First-principles data

Q: What does BEEF-vdW give for neutral v_Pd (site 1 of 3) in Cu6Pd6La in C2/m, No. 12 (26-atom supercell, elemental reference states) (remark: doubtful: it includes the strain energy of another functional's geometry)?
A: The formation energy is 1.08 eV.

Task: estimate the PBEsol result for neutral v_Hf (site 2 of 3) in NbHf3CN2 in Imm2, No. 44 (35-atom supercell, elemental reference states).
Answer: formation energy 3.24 eV

Q: What does AM05 give for neutral v_In (site 2 of 2) in InScO3 in R3, No. 146 (40-atom supercell, elemental reference states) (remark: doubtful: it includes the strain energy of another functional's geometry)?
A: The formation energy is 7.94 eV.

Q: What does rVV10 give for neutral v_Se (site 3 of 3) in Nb2PtSe6 in C2/m, No. 12 (27-atom supercell, elemental reference states)?
A: The formation energy is 1.73 eV.

Task: estimate the PBEsol result for neutral v_Cu (site 7 of 7) in Cu14AuRh in Amm2, No. 38 (48-atom supercell, elemental reference states).
Answer: formation energy 1.27 eV

Q: What does AM05 give for a neutral Ge vacancy in Lu5Ge3O in P63/mcm (36-atom cell, from the pure elements) (remark: doubtful: it includes the strain energy of another functional's geometry)?
A: The formation energy is 3.80 eV.

Task: estimate the MACE-MPA-0+D3(BJ) (machine-learned potential) result for neutral Ti_Sn (site 2 of 3) in Sn3TiS2Se6 in P3m1, No. 156 (36-atom supercell, elemental reference states).
Answer: formation energy -1.87 eV

Q: What does PET-OMAD-S (machine-learned potential) give for neutral In_Ag in InAg2Au3 in P-6m2, No. 187 (24-atom supercell, elemental reference states)?
A: The formation energy is -0.04 eV.

Task: estimate the r2SCAN+SOC result for neutral B_i in Rh6BaGe4 in P-6m2, No. 187 (33-atom supercell, elemental reference states) (remark: doubtful: it includes the strain energy of another functional's geometry).
Answer: formation energy 0.80 eV

Task: estimate the r2SCAN result for a neutral Cu-on-Pt antisite in WPt4Cu3 in C2/m (32-atom cell, from the pure elements).
Answer: formation energy 0.79 eV

Q: What does r2SCAN+D3(BJ) give for neutral Y_Au (site 2 of 2) in Au2RhY in I-4m2, No. 119 (32-atom supercell, elemental reference states) (remark: doubtful: it includes the strain energy of another functional's geometry)?
A: The formation energy is 0.16 eV.

Task: estimate the BEEF-vdW result for neutral v_Nb in Ni9Nb2La in C2/m, No. 12 (36-atom supercell, elemental reference states) (remark: doubtful: it includes the strain energy of another functional's geometry).
Answer: formation energy 1.86 eV

Q: What does PBEsol give for neutral v_N (next to 2 Mg, 3 Sc and 1 Ta) in TaSc2MgN4 in P2/m, No. 10 (32-atom supercell, elemental reference states)?
A: The formation energy is 3.66 eV.

Q: What does WC give for neutral v_O in MgAs2O6 in P-31m, No. 162 (27-atom supercell, elemental reference states) (remark: doubtful: it includes the strain energy of another functional's geometry)?
A: The formation energy is 3.37 eV.

Task: estimate the r2SCAN+rVV10 result for neutral Si_Fe (next to 2 Mn and 6 Si) in FeMnSi in P3m1, No. 156 (36-atom supercell, elemental reference states) (remark: not the ground state; doubtful).
Answer: formation energy 1.54 eV

Q: What does PBEsol give for neutral U_i in uranium diantimonide in P4/nmm, No. 129 (U-rich limit, 24-atom supercell)?
A: The formation energy is 1.23 eV.

Task: estimate the PBEsol result for neutral Si_Ge (site 2 of 4) in ordered Sn0.125Ge0.75Si0.125 in Amm2, No. 38 (32-atom supercell, elemental reference states).
Answer: formation energy 0.07 eV

Task: estimate the BEEF-vdW result for neutral Ca_i in Rh4TiCa2As3 in P-4m2, No. 115 (30-atom supercell, elemental reference states) (remark: doubtful: it includes the strain energy of another functional's geometry).
Answer: formation energy 3.49 eV

Task: estimate the optB88-vdW result for neutral v_Hf (next to 12 Al, 1 Hf and 3 Sc) in Al8Hf3Sc in P3m1, No. 156 (36-atom supercell, elemental reference states) (remark: doubtful: it includes the strain energy of another functional's geometry).
Answer: formation energy 2.10 eV

Q: What does r2SCAN give for a neutral Hf-on-Al antisite in HfCoAl in P31m (27-atom cell, from the pure elements)?
A: The formation energy is 1.15 eV.

Q: What does MACE-MPA-0 (machine-learned potential) give for neutral v_Ni in GaNi2La2 in Cmmm, No. 65 (30-atom supercell, elemental reference states)?
A: The formation energy is 0.72 eV.

Q: What does r2SCAN give for a neutral As-on-Sn antisite in SnAs in I4mm (32-atom cell, Sn-rich)?
A: The formation energy is 0.72 eV.

Q: What does HSE06 give for neutral v_Si (site 1 of 2) in Sn2Si3C2Ge3 in C2, No. 5 (30-atom supercell, elemental reference states) (remark: doubtful: it includes the strain energy of another functional's geometry)?
A: The formation energy is 2.06 eV.

Task: estimate the PBEsol result for neutral Mn_Al (next to 8 Cu and 4 Zn) in Al2ZnCu4Mn in P4/mmm, No. 123 (32-atom supercell, elemental reference states).
Answer: formation energy 1.28 eV